First-principles data

Q: What does DFT (r2SCAN) give for IrMo₄Ta₅ (P4/mmm)?
A: The energy of formation is -0.29 eV per atom.

Task: estimate the DFT (r2SCAN) result for In₄Rh (P4/mmm).
Answer: mean Bader basin volume (Rh) 21.8 Å³ and mean Bader basin volume (In) 24.9 Å³

Q: What does DFT (r2SCAN) give for AgRh₂Sr₅ (I4/mcm)?
A: The field gradient Vzz (Rh) is -2.26 ×10²¹ V/m², the field gradient's asymmetry (Rh) is 0.37, the field gradient Vzz (Ag) is -1.64 ×10²¹ V/m² and the field gradient's asymmetry (Ag) is 0.00.

Q: What does DFT (r2SCAN) give for Cs4RbAu2H (C2/m)?
A: The mean Bader charge (Cs) is 0.61 e, the mean Bader charge (Rb) is 0.55 e, the mean Bader charge (Au) is -1.05 e and the mean Bader charge (H) is -0.78 e.